formula, space group, system, method, remark, result
an antiparallel bilayer of MgCl2 on HfS2 in AbC BaC stacking, -, "sites lettered from the bottom, anions in capitals, strained to a common lattice", r2SCAN+rVV10, not checked against measurements, valence band maximum relative to the vacuum above (at Γ) -6.640 eV; share of the valence band maximum on layer 1 from the bottom 100 %; share of the valence band maximum on layer 2 from the bottom 0.00 %; conduction band minimum relative to the vacuum above (at M) -5.047 eV; share of the conduction band minimum on layer 1 from the bottom 100 %; share of the conduction band minimum on layer 2 from the bottom 0.00 %
"TiN/o-Hf0.5Zr0.5O2/TiN stack in short circuit ((001)-oriented Pca2_1 film, Ti-terminated (111) electrodes)", -, "8 cation planes thick, ordered alloy, rock-salt TiN strained to fit the film, abrupt single-domain model, polarization counted from cubic fluorite, with Ta in place of the metal of the electrode's first plane at its top interface, polarized away from the top interface", TASK on r2SCAN+rVV10 geometries, not checked against measurements; the film became distorted at an interface, out-of-plane electric field in the film (negative if it opposes the polarization) -4.1 MV/cm
O vacancy with 2 N in place of 2 O beside it near the interface of SiO2 on the polar faces of GaN, -, "0.7 Å into the amorphous SiO2 from interface 1, the Ga face, (0001), of GaN against SiO2", HSE, one site in one model; involves a charge at which two N have bonded as N2 or its anion; the defect moves or rebonds away from this site; includes a wider rearrangement of the stack; its depth differs with its charge; this method missed its lab check, transition level above valence band of GaN (+3/+1) 1.00 eV
bare Ir(111) slab, -, "C atom (bonded to H, 2 C and Ru; C-C 1.50 Å, C-Ru 2.16 Å) of intact adsorbed RuCp2, coverage 0.98 per nm²", r2SCAN ΔSCF on r2SCAN+rVV10 geometries, "its lab check passed, but had no case like this; partly dissociated, with a bond stretched by over 18%; at best metastable, as a reacted form is lower", "core-level C 1s binding energy (from the Fermi level, calibrated to one measured line) 283.49 eV"
CHC adsorbed on Rh(111) precovered with 4.0 C per nm², -, 1.01 nm² cell, rev-vdW-DF2, -, shortest bond from adsorbate C to surface Rh 1.89 Å; C-C bond length within the adsorbate 1.34 Å; C-H bond length within the adsorbate 1.09 Å
non-crystalline Ga-Zn oxide of metal composition Ga:Zn = 1:5, -, "O atom (bonded to 2 Ga and 1 Zn; 2.95 Å from the defect) at an O vacancy holding one H (charge +1; as H on metal; the missing O was bonded to 2 Ga and 1 Zn; nearest metals Ga at 1.7 Å, Zn at 2.0 Å, Ga at 2.9 Å, Zn at 3.1 Å and Ga at 3.4 Å)", r²SCAN, such values missed their lab check; a learned potential made the glass, quadrupole coupling C_Q of ¹⁷O 4.95 MHz; field-gradient asymmetry η 0.73
wurtzite AlN, P63mc, "Sr on Al's site, charge +2, spin 3/2, about Cs symmetry, nucleus: N with 4 Al at 1.87 to 1.89 Å, 2.78 Å from the atom with the most spin", PBEsol on HSE06 geometries, the ground state is unsure, isotropic ¹⁴N hyperfine coupling a 0.84 MHz; axial ¹⁴N hyperfine coupling b (A∥ = a + 2b) 1.58 MHz; quadrupole coupling eQVzz/h of ¹⁴N 0.42 MHz; net spin on the atom (in its Voronoi cell) 0.090 electrons
tetragonal P42/nmc ZrO2 co-doped with Y on 6.25% of cation sites and Cl on 3.12% of anion sites, -, "stress-free, one quasi-random Zr30Y2O62Cl2 cell", DFT-LDA, the same calculation in r2SCAN+rVV10 missed its lab check, energy relative to the polar Pca21 phase 20.8 meV per formula unit
rock-salt MgO with 2 Ti for Mg and 4 Li for Mg in 16 formula units, -, "lowest arrangement found, stress-free, space group C2/m, pseudocubic axes a ≤ b ≤ c", GGA-PBEsol, the same calculation in PBEsol on the r2SCAN+rVV10 structure missed its lab check, optical permittivity along a 3.70; optical permittivity along b 3.70; optical permittivity along c 3.73
oxygen-vacancy–nitrogen complex near the interface of an amorphous Al2O3 film on amorphous InGaZnO4, -, 0.7 Å into the amorphous InGaZnO4 from interface 2, HISS, one site in one model; a lower structure may be missing; the passivant doesn't stay bonded at the defect; includes a wider rearrangement of the stack; an unsure charge correction; its depth differs with its charge; not checked against measurements, binding energy (positive if bound) relative to a free N atom (Fermi level at the VBM of amorphous InGaZnO4) 8.77 eV; binding energy (positive if bound) relative to a free N atom (Fermi level at mid-gap of amorphous InGaZnO4) 3.44 eV
initially unpassivated GaAs(110) with bromine adsorbed to an areal density of 4.4 atoms/nm², -, 1.35 nm² cell, r2SCAN+rVV10, "a rebuilt layer, which a real surface needn't reach; this method missed its lab check on level shifts", highest occupied level of the slab's upper half (relative to vacuum) -5.99 eV; lowest unoccupied level of the slab's upper half (relative to vacuum) -4.65 eV
the gas-phase ligand exchange IrH3F3 + AlH3 → IrH4F2 + AlH2F, -, -, CCSD(T)//ωB97X-D3(BJ), "not checked against measurements; a species has a lower, rearranged form; strong spin-orbit coupling is left out; a species is a high-lying quartet, not what would really form", reaction enthalpy at 298 K -207.9 kJ/mol
the second transition state in the aqueous cleavage of the Si-Si bond of Si(OH)3-Si(GeH3)3 (a cluster model of SiGe) by F⁻, -, "3 further explicit waters, etchant at 1 mol/L, associative path; at this point: Si-Si breaks", B3LYP-D4/C-PCM, -, Si-Si distance (bond to the leaving group) 2.896 Å; magnitude of the imaginary frequency 31 cm-1
GaN, -, "pair made of a phosphorus substitutional on nitrogen and a native nitrogen interstitial, charge -1, C1 symmetry", r²SCAN, -, bond length P-N (at the defect) 1.683 Å; net spin moment 0 μB
a-InGaZnO4 (6.9 OH/nm²), -, "band of the scissor of CH2 bonded to C and N (mixed with the antisymmetric deformation of CH3 bonded to C; 2 modes per cell) at the reacting site before the step O-H* + O-SiH2(NEt2)* → (O)2SiH2* + HNEt2 (earlier: SiH2(NEt2)2 binds at O-H and loses NEt2 as HNEt2), 1.2 nm² cell", rev-vdW-DF2, "such values missed their lab check in r2SCAN+rVV10; one small patch, and a learned potential made the glass", harmonic wavenumber (intensity-weighted mean) 1451 cm-1
H-covered 3C-SiC(001) 2×1 surface, -, "reaction H* + H* → H2(g) (recombinative desorption) at the two atoms of one dimer (Si-H and Si-H), 1.52 nm² cell", HSE06-D3(BJ)//r2SCAN+rVV10, not checked against measurements; other bonds change too, "reaction energy (to the separated products) 3.28 eV; reaction energy (to the adsorbed products, before desorption) 3.13 eV; desorption energy of the gaseous product 0.15 eV"
the reaction Ni(acac)2* → Ni(acac)* + acac* on Ni/Si-terminated NiSi(111) precovered with 5.2 Cl per nm², -, "1.54 nm² cell, acac: acetylacetonate", harmonic transition-state theory on RPBE//rev-vdW-DF2, "the layer rearranges into a higher form than its reference, and a lower one may exist; the search may have missed a lower arrangement of the layer; a lower path may have been missed; the saddle is mainly another motion than the bond's breaking; may be too fast, as any rise to the separated fragments isn't counted; DFT didn't follow the whole path; the reactant is unbound in this method, so this means little", log10 of the forward rate constant in s⁻¹ (200 °C) 10.0; log10 of the forward rate constant in s⁻¹ (300 °C) 10.6; log10 of the forward rate constant in s⁻¹ (400 °C) 11.0
α-Al2O3, -, "pair made of a chlorine substitutional on oxygen and a chlorine substitutional on oxygen, charge +1, spin 1/2, about C1 symmetry, nucleus: O with 4 Al at 1.87 to 1.97 Å, 2.61 Å from the atom with the most spin", PBEsol on HSE06 geometries, this charge is never the stable one, isotropic ¹⁷O hyperfine coupling a -120 MHz; axial ¹⁷O hyperfine coupling b (A∥ = a + 2b) -10.7 MHz; quadrupole coupling eQVzz/h of ¹⁷O 1.85 MHz; net spin on the atom (in its Voronoi cell) 0.091 electrons
ferroelectric orthorhombic HfO2, -, "pair made of a scandium substitutional on hafnium and a silicon substitutional on hafnium, in its lowest form at each charge", HSE, the pair may not be bound; the supercell may bias an open shell's anisotropy; not checked against measurements, transition level above the valence band top at a hydrostatic volume change of -1.5% (-2/-3) 5.386 eV; transition level above the valence band top at a hydrostatic volume change of +1.5% (-2/-3) 5.156 eV; transition level above the valence band top at -2% biaxial strain in the (001) plane (-2/-3) 5.552 eV; transition level above the valence band top at +2% biaxial strain in the (001) plane (-2/-3) 4.967 eV; transition level above the valence band top at -1% strain under uniaxial stress along [100] (-2/-3) 5.290 eV; transition level above the valence band top at +1% strain under uniaxial stress along [100] (-2/-3) 5.229 eV
aqueous H3PO4 cleavage of the Si-O bond of SiF2-O in a SiF2O(SiH2O)3 ring cluster for SiO2, -, "3 further explicit waters, etchant at 1 mol/L, an alternative to the lowest path found, associative path", ωB97M-V/C-PCM//B3LYP-D4, this method missed its lab check, Gibbs energy barrier at 25 °C (largest rise from the reactants or any minimum reached first) 62.3 kJ/mol
niobium interstitial in amorphous TiN, -, "relaxed from the largest voids, mean over sites", r²SCAN, a learned potential made the glass, Bader charge of Nb (at the easiest hop's saddle) 1.01 e
amorphous phase of Nb2O5, -, "reaction Nb-O + H2S → Nb-SH + H-O of one molecule with one Nb-O bond, at one 1.83 Å bond picked for a low product, with the attacked Nb bonded to 5 O, and the leaving O to 2 Nb at an angle of 109° to the bond", rev-vdW-DF2 on r2SCAN+rVV10 geometries, not checked against measurements; a learned potential made the glass; the search is unsure in glasses with a metal, energy of the molecule beside the bond before it reacts (relative to the free gas and the empty glass) -0.13 eV
"S-covered Cu(100) at a coverage of 11.8 S atoms/nm², starting from the clean surface", -, "reaction H2S(g) → S(surface) + H2(g), 1.01 nm² cell", rev-vdW-DF2//r2SCAN+rVV10, "r2SCAN+rVV10 missed its lab check; a rebuilt layer, which a real surface needn't reach", mean reaction energy (from zero up to this coverage) -0.89 eV
AlAs, -, "manganese interstitial defect, in the lowest form on its migration path", HSE, not checked against measurements, "relaxation volume (charge +2, Fermi level at the valence band top) 14.0 Å³; relaxation volume (charge +2, Fermi level at the conduction band bottom) 7.1 Å³"